- InPb2Se2I (P3m1): r2SCAN with spin-orbit coupling valence-band-edge Rashba constant calculated with r²SCAN 1.78 eV Å, ΔE_valley (VBM, r2SCAN) 0.000 meV
- lead chloride (PbCl2) (P-3m1): r2SCAN+rVV10 εs 19.9; vs measured: PbCl2 (Pnma): static permittivity = 33.5 (293 K, at 500 kHz)